First-principles data

Q: What does transition-state theory on r2SCAN+rVV10 give for the reaction Mo(PhEt)2 → C16H19Mo* + H* (by C-H scission, with the H going to the surface's N; Mo(PhEt)2 = bis(ethylbenzene)molybdenum) on bare TiN(100) (1.16 nm² cell, gas at 10 Pa) (remark: this method missed its lab check on sticking probabilities; a structure isn't fully relaxed; crowded by its periodic images; the product can fall back, so it assumes a further step that takes 1 s; with estimated vibrations)?
A: The log10 of net reaction events per site per second at 150 °C, disregarding competing reactions is -9.6, the log10 of net reaction events per site per second at 250 °C, disregarding competing reactions is -10.2, the log10 of net reaction events per site per second at 350 °C, disregarding competing reactions is -10.9 and the log10 of net reaction events per site per second at 450 °C, disregarding competing reactions is -11.3.

Task: estimate the BEEF-vdW on rev-vdW-DF2 geometries result for an ordered monolayer of the phosphonic acid C6H7O3P (R-PO(OH)2 → RPO3* + H2, R = phenyl) on clean Mo(110) (packing density 4.77 molecules/nm², 2 per supercell) (remark: not checked against measurements).
Answer: energy of reaction per attached molecule starting from the unfunctionalised substrate and the gas (negative if downhill) -2.67 eV and surface work function prior to functionalisation 4.80 eV